methylated amorphous SiO2 (a model of SiOCH), with 2.8 Si-CH3 and 1.4 OH per nm², carrying the product of O-H* + Ru(cymene)(chd) → O-Ru(cymene)(chd·H)*, reaction Ru(cymene)(chd·H)* + H2 → Ru(chd·H)(H2)* + cymene (with further changes of bonds), 1.45 nm² cell / r²SCAN+rVV10 (remark: not checked against measurements; a lower path may exist; one patch of a glass that a learned potential made; the slab may have a lower form) / activation barrier (from the adsorbed state): 1.38 eV / transition-state energy (relative to the separated reactants): 1.30 eV
amorphous In-Ga-Zn-O (In:Ga:Zn = 5:1:3), O atom (bonded to 3 In and 1 Zn; 3.21 Å from the defect) at an O vacancy holding two H (charge 0; as two H on metals; the missing O was bonded to 2 In and 1 Zn; nearest metals In at 2.1 Å, In at 2.1 Å, Zn at 2.2 Å, In at 3.2 Å and Zn at 3.2 Å) / HSE06 on r²SCAN geometries (remark: such values missed their lab check; a learned potential made the glass) / quadrupole coupling C_Q of ¹⁷O: 3.35 MHz
gas-phase DEA reaction e⁻ + AgBr → Ag⁻ + Br / r²SCAN-D4//ωB97X-D3(BJ) (remark: not checked against measurements; includes a large, rough spin-orbit shift) / thermochemical threshold energy at 0 K: 1.62 eV
c-silicon, Cl–Sb defect pair (Cl_i–Sb_Si), net spin 1 μB at charge +1 and 0 μB at charge 0, in a metastable form at charge 0 / r²SCAN (remark: one charge is never the lowest (negative U); the pair isn't bound at some charges; this method missed its lab check) / transition level above valence band (+1/0): 0.55 eV / transition level below conduction band (+1/0): 0.22 eV
LaNi5P3 in Cmcm, orthorhombic, r2SCAN structure, axes a < c < b / r²SCAN + Boltzmann transport with a constant relaxation time (remark: this method missed its lab check on Hall coefficients for a constant mean free path) / ordinary weak-field Hall coefficient at 295 K (negative if electron-like) (field along a): 3.69 ×10⁻¹⁰ m³/C / ordinary weak-field Hall coefficient at 295 K (negative if electron-like) (field along b): 0.000 ×10⁻¹⁰ m³/C / ordinary weak-field Hall coefficient at 295 K (negative if electron-like) (field along c): 3.01 ×10⁻¹⁰ m³/C / ordinary weak-field Hall coefficient at 295 K (negative if electron-like) (averaged over directions): 2.23 ×10⁻¹⁰ m³/C
otherwise H-terminated Si(001)-(2×1), reaction Si2H6(g) → Si2H5* + H* (dissociative adsorption; Si2H5 goes to the Ge atom and H to the Si atom) at the two atoms of one dimer (bare Si and bare Ge), 2.36 nm² cell / r²SCAN+rVV10 / Si-Ge distance at the transition state (a bond that the reaction forms): 2.83 Å / H-Si distance at the transition state (a bond that the reaction forms): 1.58 Å / Si-H distance at the transition state (a bond that the reaction breaks): 1.78 Å / lower bound on the transition state's imaginary frequency: 132 cm-1
tungstenite (tungsten disulfide) in P63/mmc, hexagonal, N at an interstitial site (N_i), with the pure elements as reservoirs / rev-vdW-DF2 with HSE06 band edges (remark: a lower state may be missing; not checked against measurements) / formation energy with Fermi level in mid gap: 2.25 eV / most stable charge with Fermi level in mid gap: -1 e
the gas-phase dissociative electron attachment e⁻ + SnBrI2 → SnI2 + Br⁻ / PBE0-D3(BJ)//ωB97X-D3(BJ) (remark: not checked against measurements) / thermochemical threshold energy at 0 K: -1.57 eV
the product complex of the gas-phase protolysis InF3 + HI → InF2I + HF, singlet / ωB97X-D3(BJ) / H-F distance (bond that the reaction forms): 0.99 Å / H-F Mayer bond order (bond that the reaction forms): 0.79
amorphous Si3N4 with 4.3×10¹⁴ cm⁻² NH2 and 4.3×10¹⁴ cm⁻² NH, reaction N-H* + MoOF4 → N-MoOF3* + HF at a full inhibitor layer of acetylacetone (enol) (bound by Hacac + NH2* → C5H7O2* + NH3; 3.4 per nm²), 1.16 nm² cell / optB88-vdW//r²SCAN+rVV10 (remark: not checked against measurements; from a constrained structure, not a true saddle; its edge-sharing tetrahedra may be unusually reactive; one patch of a glass that a learned potential made; the slab has a lower form) / transition-state energy (relative to the separated reactants): 0.60 eV / activation barrier (from the adsorbed state): 1.88 eV / shift of the transition-state energy by the inhibitor (inhibited less uninhibited surface, each at its best site): 1.34 eV
uncovered (111) face of iridium, C atom (bonded to H, 2 C and Co; one of 5 alike) of intact adsorbed CoCp2, coverage 0.98 per nm² / PBEsol ΔSCF on r²SCAN+rVV10 geometries (remark: not checked against measurements; partly dissociated, with a bond stretched by over 18%) / core-level C 1s binding-energy shift (relative to C bonded to 4 H in gaseous CH4, after adding the adsorbate-free surface's work function): -1.06 eV
amorphous InGaZnO4 of low density (4.75 g/cm³), O atom (bonded to 1 In, 1 Ga and 1 Zn at 1.85 to 2.07 Å), defect-free, quenched sample 7 / LAK on r²SCAN geometries (remark: such values missed their lab check; a learned potential made the glass) / quadrupole coupling C_Q of ¹⁷O: -4.27 MHz
beta-gallium oxide in C2/m, monoclinic, Re incorporated on the Ga sublattice (Re_Ga), in its lowest form at each charge / HSE06 (remark: not checked against measurements) / relaxation volume (charge +1, Fermi level at the valence band top): 4.6 Å³ / relaxation volume (charge +1, Fermi level at the conduction band bottom): 12.0 Å³
insertion SiH(CH3)3(g) + SiHCl(g) → CH3Si(CH3)2SiH2Cl(g) / r²SCAN-D4//ωB97X-D3(BJ) (remark: the same calculation in ωB97M-V missed its lab check on activation energies) / activation enthalpy at 298 K (from separated reactants, singlet path): -43.6 kJ/mol
clean (0001) facet of Ru, (1-ethyl-1,4-cyclohexadiene)(ethylbenzene)ruthenium adsorbed on a full inhibitor layer of acetic acid (bound by AcOH → C2H3O2* + ½ H2; 7.6 per nm²), 1.57 nm² cell / r²SCAN+rVV10 (remark: not checked against measurements) / molecular adsorption energy (negative if bound): -0.54 eV
polar orthorhombic HfO2(111) thin film (space group Pca2_1) with iridium (111) top and bottom electrodes shorted together, 6 cation planes thick, fcc Ir strained to fit the film, abrupt single-domain model, polarization counted from cubic fluorite / r²SCAN+rVV10 (remark: not checked against measurements) / lower principal strain of the electrode to fit the film (positive if tensile): -1.3 % / higher principal strain of the electrode to fit the film (positive if tensile): 1.3 %
the reaction Mo(PhEt)2* → Mo(cyclo[C(CHCH3)CHCHCHCHCH])(PhEt)* + H* on Mo(321), PhEt: ethylbenzene / harmonic transition-state theory on r²SCAN+rVV10//rev-vdW-DF2 (remark: the same calculation in rev-vdW-DF2 missed its lab check on barriers; close to its periodic image, so may depend on the cell's size) / log10 of the backward rate constant in s⁻¹ (300 °C, per site at unit coverages): 1.3
non-crystalline HfO2, reaction Hf-O + HCl → Hf-Cl + H-O of one molecule with one Hf-O bond, at one 2.12 Å bond picked as typical, with the attacked Hf bonded to 7 O, and the leaving O to 4 Hf at angles of 97°, 103° and 104° to the bond / PBE0-D3(BJ) on r²SCAN+rVV10 geometries (remark: a learned potential made the glass; the molecule falls apart with no barrier; the attacked bond doesn't fully break) / theoretical gap of the cell at Γ (in the product): 6.00 eV
F-doped ferromagnetic Co(0001) (one Co site substituted, 4.0 Å below the surface) / rev-vdW-DF2 / height of F above the clean surface's top atoms: -3.57 Å / displacement of F from the lattice site: 0.52 Å / distance from F to the nearest Co: 2.15 Å / Bader charge of F: -0.72 e / change in the slab's magnetic moment: -0.5 μB / largest displacement of a host atom: 0.07 Å
pristine (100) surface of TiN, reaction SiH3(nBu) → C4H11Si* + H* (by C-H scission, with the H going to the surface's N; SiH3(nBu) = butylsilane), 1.16 nm² cell / r²SCAN+rVV10 (remark: this method missed its lab check on barriers) / activation barrier (from the adsorbed state): 1.53 eV / transition-state energy (relative to the separated reactants): 0.27 eV
aqueous half-reaction [Co(CH2N5)(H2O)5]²⁺ + e⁻ ⇌ [Co(CH2N5)(H2O)5]⁺, ligand, in any protonation state: 5-aminotetrazolate / r²SCAN-D4/SMD//B3LYP-D4 with 12 explicit outer waters (remark: the method's mean absolute error on like measurements is 0.30 V; a ligand is largely a radical, so the oxidation state is only formal) / standard reduction potential vs SHE: 1.42 V
reaction [Ga(C2O4)(H2O)4]⁺(aq) ⇌ [Ga(C2O4)(OH)(H2O)3](aq) + H⁺(aq), ligand, in any protonation state: oxalate / r²SCAN-D4/SMD//B3LYP-D4 with 12 explicit outer waters (remark: the same calculation in ωB97M-V/SMD missed its lab check; the method's mean absolute error on like measurements is 2.6 log units) / pKa at 25 °C: 2.9
electron-impact cracking of SiF3(SH) gas to SiF3⁺ + SH + 2e⁻ / PBE0-D3(BJ)//ωB97X-D3(BJ) (remark: not checked against measurements) / thermochemical threshold energy at 0 K: 13.27 eV
tetragonal Mo5Si3 in I4/mcm / r²SCAN (remark: not checked against measurements) / share of the projected density of states at the Fermi level (Si s orbitals): 1 % / share of the projected density of states at the Fermi level (Si p orbitals): 4 % / share of the projected density of states at the Fermi level (Si d orbitals): 2 % / share of the projected density of states at the Fermi level (Mo s orbitals): 2 % / share of the projected density of states at the Fermi level (Mo p orbitals): 2 % / share of the projected density of states at the Fermi level (Mo d orbitals): 90 %
gaseous Co(N(CH3)2)(CO)3 / ωB97M-V//ωB97X-D3(BJ) (remark: a ground state's spin is unsure) / ground-state spin multiplicity: 3
H_i defect in amorphous In-Ga-Zn oxide, cation ratio In:Ga:Zn = 3:1:1, 168-atom sample no. 6, Fermi level at the conduction band minimum, against ½H2 / HISS (remark: a learned potential made the glass; the activation energy is too high, to judge by measurements) / lowest formation energy plus long-range migration barrier (charge +1): 0.49 eV
rutile germanium dioxide, Cu incorporated on the Ge sublattice (Cu_Ge), charge -1, spin 1, about D2h symmetry, nucleus: O with 3 Ge at 1.89 Å, 4.35 Å from the atom with the most spin, mean of 2 alike / HSE06 / net p spin on the atom (in its PAW sphere): 0.011 electrons
tetragonal (P42/nmc) ZrO2 with La on 6.25% of the cation sites and compensating vacancies on 1.56% of the O sites, clamped to the polar phase's (111) plane at -3% biaxial strain, in its own lowest orientation, one quasi-random Zr30La2O63 cell / r²SCAN+rVV10 (remark: the tetragonal cell is distorted, and is tetragonal only on average) / effective coordination number of La: 7.1 / mean bond length of La: 2.429 Å / effective coordination number of Zr: 6.2 / mean bond length of Zr: 2.130 Å / effective coordination number of O: 3.1 / mean bond length of O: 2.140 Å
5-layer stack of BN in Ab Bc Ab Ba Ab stacking, sites lettered from the bottom, anions in capitals / optB86b-vdW (remark: not checked against measurements) / mean electrostatic potential at layer 2's atoms minus layer 1's (from the bottom): 157.0 mV / mean electrostatic potential at layer 3's atoms minus layer 2's (from the bottom): -135.1 mV / mean electrostatic potential at layer 4's atoms minus layer 3's (from the bottom): -3.3 mV / mean electrostatic potential at layer 5's atoms minus layer 4's (from the bottom): -23.9 mV
the gas-phase dissociative electron attachment e⁻ + AcOMe → CH3CO⁻ + OCH3, parent molecule: methyl acetate / r²SCAN-D4//ωB97X-D3(BJ) (remark: not checked against measurements) / thermochemical threshold energy at 0 K: 3.75 eV
gas-phase dissociative electron attachment e⁻ + CuCl(PMe3) → Cu(PMe3) + Cl⁻ / ωB97M-V//ωB97X-D3(BJ) (remark: not checked against measurements) / thermochemical threshold energy at 0 K: 1.61 eV
acid dissociation [Cu(C3H3O4)(H2O)2] ⇌ [Cu(C3H2O4)(H2O)2]⁻ + H⁺ in water, ligand, in any protonation state: malonate / PBE0-D3(BJ)/SMD//B3LYP-D4 with no outer waters and a literature proton hydration energy (remark: the same calculation in ωB97M-V/SMD missed its lab check; the method's mean absolute error on like measurements is 4.1 log units) / pKa at 25 °C: 10.6